| compound | symmetry | method | G_Hill [GPa] | Hill-averaged Young's modulus [GPa] | C11 [GPa] | C12 [GPa] | C13 [GPa] |
|---|---|---|---|---|---|---|---|
| Cs2SrCdBi2 | P-4m2, No. 115 | PBEsol | 8.49 | 21.83 | 32.97 | 10.81 | 10.52 |